Computed values

formula; functional; remark; result
CuBS2(110) [I-42d] grown on MoS2(0001) [P63/mmc]; r2SCAN+rVV10; -; "work of interfacial separation 0.277 J/m^2; closest atomic contact across the interface 3.28 Å; interface dipole potential -0.139 eV"
MgSe2(110) [Pa-3] contacted by MnIr(112) [P4/mmm]; r2SCAN+rVV10 with HSE06 band edges; this method failed a lab check: a barrier's change between two metals on one substrate; "electron Schottky barrier 1.60 eV; hole Schottky barrier 1.07 eV"
Na3OCl(100) [Pm-3m] contacted by FeAl6(111) [Cmcm], coincidence cell 2; r2SCAN+rVV10 with HSE06 band edges; this method failed a lab check: a barrier's change between two metals on one substrate; "electron Schottky barrier -0.0235 eV; hole Schottky barrier 3.68 eV"
CaMoO4(112) [I41/a] contacted by Co(110) [Fm-3m]; r2SCAN+rVV10 with HSE06 band edges; this method failed a lab check: a barrier's change between two metals on one substrate; "electron Schottky barrier 0.531 eV; hole Schottky barrier 4.29 eV"
Cmcm TiSi2(021) on P63/m PrBr3(10-10); r2SCAN+rVV10; this method failed a lab check: work of separation; work of interfacial separation 0.175 J/m^2
TeO2(101) [P41212]/CaSb2O6(11-20) [P-31m] interface; r2SCAN+rVV10 with HSE06 band edges; -; "valence band offset Ev(TeO2) − Ev(CaSb2O6) 1.56 eV; conduction band offset Ec(TeO2) − Ec(CaSb2O6) 0.883 eV"
Fm-3m VN(100) on Fm-3m Cs2SnCl6(100); r2SCAN+rVV10; this method failed a lab check: work of separation; work of interfacial separation 0.222 J/m^2
CaS(100) [Fm-3m] grown on Pb2O3(10-1) [P21/c]; r2SCAN+rVV10; -; "work of interfacial separation 0.700 J/m^2; closest atomic contact across the interface 2.28 Å; interface dipole potential -0.557 eV"